Calculated properties

With r²SCAN on HSE06 geometries, we obtain for the Mg-F pair (Mg_Si–Fᵢ) in 4H-carborundum (space group No. 186) (4H polytype, charge +1, spin 1, on the quasi-cubic site of Si, about Cs symmetry, nucleus: C with 3 Si at 1.83 to 1.85 Å and 1 Mg at 2.03 Å, 3.59 Å from the atom with the most spin) a spin density integrated over the atom's Voronoi cell of 0.220 electrons. Calculations on the N-Ti pair (N_O–Ti_Zr) in m-zirconium(IV) oxide (charge 0, spin 1/2, on the O site with 3 Zr at a mean 2.09 Å, about C1 symmetry, nucleus: Zr with 6 O at 2.03 to 2.28 Å and 1 N at 2.24 Å, 2.24 Å from the atom with the most spin) with PBEsol on HSE06 geometries (remark: this charge is never the stable one) yield a spin density integrated over the atom's Voronoi cell of -0.006 electrons. With PBEsol on HSE06 geometries, we obtain for the Sc-Cu pair (Sc_Hf–Cuᵢ) in baddeleyite-type hafnium(IV) oxide (charge -1, spin 1/2, about C1 symmetry, nucleus: Sc with 7 O at 2.11 to 2.31 Å and 1 Cu at 2.58 Å, part of the defect, 2.58 Å from the atom with the most spin) (remark: this charge is never the stable one) a spin density integrated over the atom's Voronoi cell of 0.009 electrons. Calculations on the Ge-Hf pair (Ge_Al–Hf_Al) in α-aluminum(III) oxide (space group No. 167) (charge -1, spin 1/2, about C3 symmetry, nucleus: Hf with 6 O at 2.00 to 2.17 Å, part of the defect, 2.7 Å from the atom with the most spin) with DD-PBE0 on HSE06 geometries yield a spin density integrated over the atom's Voronoi cell of 0.140 electrons. With r²SCAN on HSE06 geometries, we obtain for the Be-O pair (Be_C–O_C) in cubic diamond (carbon) (charge +1, spin 1/2, about Cs symmetry, nucleus: C with 4 C at 1.53 to 1.55 Å, 4.02 Å from the atom with the most spin, mean of 2 alike) a spin density integrated over the atom's Voronoi cell of 0.023 electrons. Calculations on the Au-Sn pair (Au_Si–Sn_Si) in elemental silicon (charge +1, spin 1, about C3v symmetry, nucleus: Si with 4 Si at 2.35 to 2.36 Å, 7.72 Å from the atom with the most spin, mean of 6 alike) with hybrid DFT (HSE06) (remark: the ground state is unsure) yield a spin density integrated over the atom's Voronoi cell of 0.014 electrons, an atomic s spin population ρ_s (PAW sphere) of 0.001 electrons, a p contribution to the site's PAW-sphere spin magnetisation of 0.006 electrons and a d-projected spin magnetization within the atom's PAW sphere of 0.001 electrons. With PBEsol on HSE06 geometries, we obtain for a Pt atom occupying a Ga lattice site (Pt_Ga) in gallium monoarsenide (charge +1, spin 1, about Cs symmetry, nucleus: Ga with 4 As at 2.44 to 2.47 Å, 4.04 Å from the atom with the most spin, mean of 3 alike) (remark: the ground state is unsure; sensitive to the k-mesh) a spin density integrated over the atom's Voronoi cell of 0.028 electrons. With PBEsol on HSE06 geometries, we obtain for Ru on Ti's site in rutile TiO2 (space group P42/mnm) (charge +1, spin 3/2, about D2h symmetry, nucleus: Ti with 6 O at 1.90 to 2.00 Å, 3.01 Å from the atom with the most spin, mean of 2 alike) a spin density integrated over the atom's Voronoi cell of 0.012 electrons. With hybrid DFT (HSE06), we obtain for Ir at an interstitial site (Irᵢ) in beta-trisilicon tetranitride (space group No. 176) (charge -2, spin 1/2, about C3h symmetry, nucleus: Ir with 3 Si at 2.45 Å and 3 N at 2.57 Å, part of the defect and with the most spin) (remark: this charge is never the stable one) a spin density integrated over the atom's Voronoi cell of 0.363 electrons, an atomic s spin population ρ_s (PAW sphere) of 1.186 electrons, a p contribution to the site's PAW-sphere spin magnetisation of -0.001 electrons, a d-projected spin magnetization within the atom's PAW sphere of -0.039 electrons and a N_f↑ − N_f↓ in the atom's PAW sphere of 0.001 electrons. Calculations on the Ta-vacancy pair (Ta_Sn–V_Sn) in cassiterite (tin(IV) oxide) (charge -2, spin 1/2, about C1 symmetry, nucleus: Sn with 6 O at 2.05 to 2.08 Å, 3.98 Å from the atom with the most spin) with r²SCAN on HSE06 geometries yield a spin density integrated over the atom's Voronoi cell of -0.001 electrons. Calculations on the Mn-Sn pair (Mn_Ga–Sn_Ga) in gallium mononitride (charge 0, spin 5/2, about C1 symmetry, nucleus: Sn with 4 N at 2.00 to 2.05 Å, part of the defect, 3.24 Å from the atom with the most spin) with r²SCAN on HSE06 geometries yield a spin density integrated over the atom's Voronoi cell of 0.013 electrons. Calculations on the Al-N pair (Al_Y–N_O) in cubic yttrium sesquioxide (space group No. 206) (charge +2, spin 1/2, on the Y site with 6 O at a mean 2.28 Å, about C1 symmetry, nucleus: Al with 3 O at 1.78 to 1.81 Å and 1 N at 1.92 Å, part of the defect, 1.92 Å from the atom with the most spin) with PBEsol on HSE06 geometries yield a spin density integrated over the atom's Voronoi cell of 0.002 electrons. Calculations on an Au substitutional (Au_Ge) in germanium (at the measured lattice, charge 0, spin 1/2, about Cs symmetry, nucleus: Ge with 4 Ge at 2.45 Å, 4.0 Å from the atom with the most spin, mean of 2 alike) with hybrid DFT (HSE06) (remark: sensitive to the k-mesh) yield a spin density integrated over the atom's Voronoi cell of 0.034 electrons, an atomic s spin population ρ_s (PAW sphere) of 0.002 electrons, a p contribution to the site's PAW-sphere spin magnetisation of 0.019 electrons and a d-projected spin magnetization within the atom's PAW sphere of 0.001 electrons. Calculations on a Co atom occupying a La lattice site (Co_La) in A-type lanthanum sesquioxide (charge -2, spin 1, about C1 symmetry, nucleus: La with 7 O at 2.36 to 2.74 Å and 1 Co at 3.08 Å, 3.08 Å from the atom with the most spin) with PBEsol on HSE06 geometries yield a spin density integrated over the atom's Voronoi cell of -0.018 electrons. With PBEsol on HSE06 geometries, we obtain for the Zr-O pair (Zr_Si–Oᵢ) in alpha-quartz silicon(IV) oxide (charge +1, spin 1/2, about C1 symmetry, nucleus: Si with 4 O at 1.60 to 1.64 Å, 3.52 Å from the atom with the most spin) a spin density integrated over the atom's Voronoi cell of 0.000 electrons. Calculations on Sn on P's site in zinc-blende GaP (space group F-43m) (charge +1, spin 1, about C3v symmetry, nucleus: P with 4 Ga at 2.34 to 2.38 Å, 3.88 Å from the atom with the most spin, mean of 6 alike) with PBEsol on HSE06 geometries (remark: the ground state is unsure) yield a spin density integrated over the atom's Voronoi cell of 0.067 electrons.